| Crystal | Symmetry | Theory | Formation energy [eV per atom] |
|---|---|---|---|
| HfTe4 | P4/mcc | rev-vdW-DF2 | -0.5 |
| VTiCrTe4 | Cm, #8 | DFT (r2SCAN) | -0.7 |